Computed values

PBEsol on HSE06 geometries predicts that a substitutional N atom paired with a substitutional As atom in C in Fd-3m (charge +1, spin 1/2, about Cs symmetry, nucleus: C with 4 C at 1.53 to 1.55 Å, 2.34 Å from the atom with the most spin) has an isotropic HFCC for ¹³C of 22.5 MHz, an anisotropic ¹³C HFC A_aniso (A∥ = A_iso + 2A_aniso) of 2.15 MHz and a net spin within the atom's Voronoi cell of 0.021 electrons.
PBEsol ΔSCF on r2SCAN+rVV10 geometries gives a surface O atom (bonded to H and Hf, and to Ti of the adsorbate; 2.0 Å below the adsorbate-free surface's top heavy atom; one of 2 alike) beside intact adsorbed TiF4 on amorphous HfO2 with 6.7 OH per nm² (coverage 0.84 per nm²) (remark: its lab check passed, but had no case like this; one small patch, and a learned potential made the glass; partly dissociated, with a bond stretched by over 18%; a bond of the surface opens) an E_B(O 1s) (adsorbate-free surface E_vac = 0, calibrated to one experimental line) of 536.07 eV and an O 1s binding energy shift relative to the substrate peak of 1.56 eV.
HSE06//r2SCAN+rVV10 gives β-Si3N4(10-10) with surface densities of 4.5 nm⁻² NH2 and 4.5 nm⁻² NH, following replacement of 4.5 nm⁻² NH2 with F (1.32 nm² surface cell) a vacuum level offset between the modified and unmodified surfaces (modified minus unmodified), referenced to the bulk-like region of the slab of 1.85 eV.
optB88-vdW//rev-vdW-DF2 gives atomic H adsorbed on Al/Ni-terminated NiAl(110) precovered with 4.3 N(CH3)2 per nm² (surface cell area 0.94 nm²) (remark: the same calculation in rev-vdW-DF2 missed its lab check on clean surfaces) a ΔE_form, H2(g) reference of -0.36 eV and a change in adsorption energy relative to the clean surface (positive = weaker binding) of -0.11 eV.
rev-vdW-DF2 gives the reaction Pt(acac)2(g) + 8 O2(g) → Pt(s) + 10 CO2(g) + 7 H2(g) (acac: acetylacetonate) (remark: this method missed its lab check, putting depositions too far uphill) a reaction energy (electronic) of -31.23 eV, a Gibbs free energy change at 200 °C for gaseous reactants and products each at 1 bar of -36.93 eV, a Gibbs free energy change at 300 °C for gaseous reactants and products each at 1 bar of -37.87 eV and a Gibbs free energy change at 400 °C for gaseous reactants and products each at 1 bar of -38.84 eV.
DFT-r2SCAN gives an O atom (bonded to 1 In and 3 Zn; 2.82 Å from the defect) at an O vacancy (charge +2; the missing O was bonded to 1 In and 3 Zn; nearest metals Zn at 1.9 Å, Zn at 2.1 Å, In at 2.5 Å, Zn at 2.6 Å and Zn at 3.1 Å) in amorphous In-Ga-Zn oxide (In:Ga:Zn = 2:1:3) (remark: not checked against measurements; a learned potential made the glass; without the cell's charged background, about 0.2 eV higher per unit of positive charge; with the core hole its sign may differ) an O 1s XPS binding energy shift (initial-state approximation) referenced to the mean of all O sites in the defect-free film of -0.02 eV and an initial-state oxygen 1s core-electron binding energy minus that of the same atom without the defect of 0.25 eV.
LAK ΔSCF on r2SCAN geometries predicts that a W atom (bonded to 1 N at 1.90 Å and 9 W at 2.66 to 3.40 Å; bonded to the added N; in the electrode's outer plane that the polarization points away from) at N on O's site (1.8 Å into the orthorhombic Hf0.5Zr0.5O2 from the electrode's outer plane that the polarization points away from) in a stack of Hf0.5Zr0.5O2 (orthorhombic) between two W(001) contacts (remark: atoms' shifts narrowly missed their lab check; one small model of the interface) has a W 4f core-level shift relative to the same atom in the defect-free structure of 0.18 eV.
rev-vdW-DF2 gives OH on PF3-precovered Mo(110) (3.6 PF3/nm²) (surface cell area 1.12 nm²) a minimum bond length from adsorbed-species oxygen to surface molybdenum of 2.11 angstrom and an oxygen–hydrogen bond length in the adsorbate of 0.98 angstrom.
binary-encounter-Bethe (BEB) theory on G0W0 levels//ωB97X-D3(BJ) gives gaseous Me2CO (name: acetone) (remark: not checked against measurements) an electron ionization (EI) cross-section peak energy of 82 eV.
ωB97M-V//ωB97X-D3(BJ) predicts that gaseous Pt(OH)2F4 has a ground-state multiplicity of 3.
r2SCAN+rVV10 predicts that the reaction Al-O + H2 → Al-H + H-O of one molecule with one Al-O bond in Al3O3N in non-crystalline form (one typical 1.79 Å Al–O bond, bonded neighbours: 2 O and 2 N for the target Al, 3 Al for the outgoing O, whose back-bonds lie at 119° and 139° to the bond) (remark: barely checked against measurements; a learned potential made the glass; other bonds change too; probably about 0.2 eV too low, to judge by coupled cluster on molecules; the search is unsure in glasses with a metal; includes the molecule's move from another atom, where it may react more easily; the attacked bond doesn't fully break) has an E_TS − E(lowest state of the molecule beside the bond) of 1.63 eV.
LAK on r2SCAN geometries gives AlN:O (P63mc, [O] = 1.3×10²¹ cm⁻³, 2.78% of N sites) (periodically repeated neutral dopants, lattice constants fixed at the undoped r2SCAN values, no SOC) (remark: the same calculation in HSE06 missed its lab check; the sampled k-points may miss some valleys) an optical band gap widening (undoped host, same electron concentration, jellium background) of 0.908 eV, an optical mass of the pristine host at the same free-electron density with compensating jellium of 0.499 m0 and a bare free-carrier plasmon energy of the impurity-free host with the same number of added electrons in jellium of 1.92 eV.
DFT-r2SCAN predicts that an O atom (bonded to 3 In; 2.79 Å from the defect) at an O vacancy (charge +2; the missing O was bonded to 4 In; nearest metals In at 2.0 Å, In at 2.6 Å, In at 2.6 Å, In at 2.7 Å and In at 3.6 Å) in amorphous In-Ga-Zn oxide (In:Ga:Zn = 4:1:1) (remark: not checked against measurements; a learned potential made the glass; includes a lasting rearrangement of the glass; without the cell's charged background, about 0.2 eV higher per unit of positive charge; with the core hole its sign may differ) has an O 1s XPS binding energy shift (initial-state approximation) referenced to the mean of all O sites in the defect-free film of -0.28 eV and an initial-state oxygen 1s core-electron binding energy minus that of the same atom without the defect of 0.13 eV.
rev-vdW-DF2//r2SCAN+rVV10 predicts that the reaction Ge-H* + Zr(NMe2)4 → Ge-NMe2* + ZrH(NMe2)3 (ligand's swap with surface hydrogen) on germanium (100)-(2×1) surface, dimer dangling bonds each saturated by one H (1.28 nm² surface cell) (remark: not checked against measurements) has an adsorption energy before reaction (negative if bound) of -0.61 eV, a reaction energy ΔE, separated reactants → separated products of 0.79 eV, a pre-desorption reaction energy, from separated reactants to adsorbed products of -0.21 eV and a ΔE_des of the gaseous product of 1.00 eV.
optB88-vdW on rev-vdW-DF2 geometries gives an ordered monolayer of the carboxylic acid C12H24O2 (R-COOH → RCOO* + ½ H2, R = undecyl) on clean Ta(110) (1-molecule cell, 4.35 molecules/nm²) (remark: this kind of calculation missed its lab check; such changes were mostly too negative; noisy by about 0.05 eV; a carboxylate has bent over, and binds through its carbon too) a work-function modification Δϕ due to the coating of -1.46 eV.
DD-PBE0 on HSE06 geometries gives a Mn-on-Ga substitution paired with a F-on-N substitution in wurtzite GaN (charge +1, spin 5/2, about Cs symmetry, nucleus: N with 3 Ga at 1.90 to 1.92 Å and 1 Mn at 2.03 Å, 2.03 Å from the atom with the most spin) an isotropic hyperfine parameter A_iso of ¹⁴N of 0.77 MHz, a ¹⁴N dipolar HFCC A_dip (A∥ = A_iso + 2A_dip) of 0.31 MHz, a quadrupolar coupling constant C_Q for nitrogen-14 of -1.33 MHz and a net spin within the atom's Voronoi cell of 0.069 electrons.
RPBE//r2SCAN+rVV10 predicts that the etch step (*O)3Si(OH) + HF(g) + HF(g) → (*O)2SiF(OH) + *OH + HF(g) (HF breaking the Si-O back bond, with a second HF as the proton's relay) on amorphous SiO2 surface bearing 1.4 free OH groups per square nanometer (at the silicon atom originally bound to oxygen at 1.62, 1.63, 1.65 and 1.66 Å, with the 1.66 Å bond being cleaved, 1.45 nm² slab model) (remark: not checked against measurements; one patch of a glass that a learned potential made; one site of one small amorphous model; the surface is metastable, as it has a lower form) has an E_coads (both molecules before reaction, negative when bound) of -0.66 eV.
RPBE//rev-vdW-DF2 predicts that the step AlI3* + CuI* → AlI4* + Cu* on the η2-CuAl(001) surface terminated by Al/Cu (setting b < c < a) (remark: this method puts whole depositions too far uphill) has a reaction energy with each species adsorbed separately of 0.67 eV.
HSE06 on r2SCAN geometries gives an In atom (bonded to 6 O; 3.96 Å from the defect) at an O vacancy holding one H (charge -1; as H on metal; the missing O was bonded to 1 In and 2 Zn; nearest metals Zn at 1.6 Å, Zn at 1.8 Å, In at 1.8 Å, In at 2.8 Å and Zn at 2.8 Å) in a-InGaZnO (In:Ga:Zn = 1:1:4) (remark: such values missed their lab check, which had only other elements; a learned potential made the glass; metals trap two of the electrons, and in HSE06 such forms are almost never as stable as charge +1) a QCC C_Q for In-115 of 178 MHz.
r2SCAN with semicore states gives an O atom (bonded to 3 In and 1 Zn at 1.99 to 2.23 Å) in a-InZnO (In:Zn = 2:1) (melt-quench model no. 8, without defects) (remark: such values missed their lab check; a learned potential made the glass; the sign means little, as η is near 1) a ¹⁷O quadrupolar coupling constant C_Q of -2.52 MHz.
RPBE at r2SCAN's lattice predicts that N on O's site next to Si on Y's site in cubic Y2O3 in Ia-3 (charge 0, C1 symmetry, local vibrational mode: the 3rd highest of 4) (remark: its lab check passed, but had no case like this) has a mode frequency (harmonic) of 682 cm⁻¹.
harmonic transition-state theory on optB88-vdW//rev-vdW-DF2 predicts that the reaction Rh(C2H4)2(acac)* + O* → Rh(C2H4)2* + CH3C(O)2CHC(CH3)O* on Rh(211) precovered with 7.9 O per nm² (1.78 nm² cell, acac: acetylacetonate) (remark: the same calculation in rev-vdW-DF2 missed its lab check on clean surfaces' barriers; the surface itself rearranges; the layer rearranges into a higher form than its reference, and a lower one may exist; the barrier may be too high, as the path starts above the reactants' lowest state; only an estimate, as no saddle converged; may be too fast, as any rise to the separated fragments isn't counted) has a log10 of the forward rate coefficient in s⁻¹ per surface site at 200 °C, for unit coverages of the reactants of -19.1, a log10 of the forward rate coefficient in s⁻¹ per surface site at 300 °C, for unit coverages of the reactants of -13.5 and a log10 of the forward rate coefficient in s⁻¹ per surface site at 400 °C, for unit coverages of the reactants of -9.6.
DFT-HSE06 gives an O atom (bonded to 3 Hf at 2.00 to 2.17 Å; 3.5 Å from the defect's centre; 2.9 Å into the amorphous HfO2 from the interface) at an O vacancy with added H (charge +3; 0.5 Å into the amorphous HfO2 from the interface) in a stack of HfO2/Si(001) interface (remark: one small model of the interface; includes a wider rearrangement of the stack; atoms move off their sites; the passivant doesn't stay bonded at the defect) a ground-state O partial charge from intrinsic atomic orbitals of -0.75 e.
DFT-HSE06 gives C on Ga's site with added H near the interface of Al2O3 on cation-terminated In0.5Ga0.5As(001) (2.9 Å into the In0.5Ga0.5As from interface 1, the upper cation-terminated (001) face of In0.5Ga0.5As against Al2O3) (remark: one site in one model; shallow levels aren't counted; includes a wider rearrangement of the stack; the defect moves or rebonds away from this site) a lowest-energy charge state with the Fermi level at the In0.5Ga0.5As valence band edge of 2 e and a q (E_F at In0.5Ga0.5As CBM) of 0.00 e.
HSE06 ΔSCF on r2SCAN+rVV10 geometries predicts that a surface Zr atom (bonded to 6 O, and to F of the adsorbate; 1.6 Å below the adsorbate-free surface's top heavy atom) beside intact adsorbed octafluorocyclobutane on surface-hydroxylated m-ZrO2(-111) (4.5 OH_br/nm²) (adsorbate coverage of 0.75 per nm²) (remark: its lab check passed, but had no case like this; less sure for a transition metal in a compound) has a Zr 3d5/2 binding energy shift relative to the substrate peak of -0.23 eV.
r2SCAN on r2SCAN+rVV10 geometries gives the adsorbed product of the step MeOH → OMe* + H* (MeOH dissociates at a bond to H) on clean (110) surface of InAs (adsorbate coverage of 0.64 per nm²) (remark: the product may have lower forms) a change in the vacuum energy level from the adsorbate-free to the adsorbate-covered surface of 0.02 eV.
DFT-PBEsol predicts that the band of the C-H stretch of CH3 bonded to C (the higher in wavenumber of 2 such; one mode per cell) at the reacting site after the step ZnEt2 → ZnEt* + Et* on O/Ru(0001) at θ = 1/4 ML, hcp hollow sites, (2×2) (cell area 1.0 nm²) (remark: such values missed their lab check in r2SCAN+rVV10; the product may have lower forms) has a harmonic normal-mode frequency of 2936 cm⁻¹.
rev-vdW-DF2//r2SCAN+rVV10 gives the reaction Hf(THF)2* + 4 F* → Hf vacancy + HfF4(THF)2(g) at a top Hf atom (originally bonded to 6 F; already out on the surface, 6.3 Å from its lattice site) on fluorinated (-111) facet of m-HfO2 carrying 18.3 F per square nanometre (with surface reconstruction, 1.31 nm² surface cell) (remark: not checked against measurements; the surface has many rebuilt forms, and lower ones may exist; the surface is metastable, as it has a lower form) an E_des of the etch product of 3.15 eV.
ωB97M-V/C-PCM//B3LYP-D4 predicts that the reaction of H3PO4 with Al(OH)2(H2O)–PH2 (model compound for AlP) that cleaves the Al–P linkage in aqueous solution (3 extra explicit H2O, [etchant] = 1 M, incoming ligand coordinates to the metal first) (remark: this method missed its lab check; the metal has fewer neighbors than in many solids, so may react far more easily than its film; the metal may hold too few waters; ωB97M-V's barriers on metals are below measured ones) has a largest free energy barrier at 25 °C measured from the reactants or any preceding minimum of 34.5 kJ/mol and a common logarithm of the transition-state theory (TST) rate per bond per second in 1 molar etchant at 25 °C of 6.7.
HSE06-D3(BJ)//r2SCAN+rVV10 predicts that the reaction NH2* + N2H4 → NHNH2* + NH3 (surface group's replacement) on amorphous Si2N2O with 1.7 NH2, 3.4 OH and 3.4 NH per nm² (1.18 nm² supercell) (remark: not checked against measurements; one patch of a glass that a learned potential made) has a reactant adsorption energy (negative if bound) of -0.96 eV and an energy of the separated products relative to the separated reactants for the best site identified of -0.35 eV.
DFT-r2SCAN gives neodymium-doped ZrO2, antipolar orthorhombic phase (Pbca), 6.25% of cation sites doped, 1.56% of oxygen sites vacant as compensation (lattice-matched to the polar phase's (001) plane under +2% biaxial strain, own minimum-energy orientation, cation disorder from a single Zr30Nd2O63 SQS) (remark: not checked against measurements) a smallest of the three pseudocubic lattice parameters of 4.994 angstrom, an intermediate axis length of the pseudocubic unit cell of 5.198 angstrom and a longest cell edge in the pseudocubic setting of 5.417 angstrom.
DFT-r2SCAN gives diffusion of interstitial Re in MoN in Pnma (setting with b shortest and a longest) a Q_B(Re, TS) from Bader charge analysis of 0.68 e, a local magnetic moment on Re in the transition state of 0 μ_B, a relaxation volume at the saddle point of 25.9 Å^3, a shortest Re-N interatomic distance at the saddle point of 1.91 angstrom and a shortest Re-Mo interatomic distance at the saddle point of 2.14 angstrom.